| Formula | Space group | Case | Theory | Remark | Result |
|---|---|---|---|---|---|
| Ga₂Ni₃Ba | P-1, triclinic | Sr_Ba, substitution level 1/4 | MS-PBEl | doubtful: it includes the strain energy of another functional's geometry | substitution energy 0.00 eV |
| InRh₂Mg | Cmcm, orthorhombic | - | GGA-PBEsol | - | electronic density of states near the Fermi level (within about 0.4 eV) 0.374 states/eV per atom |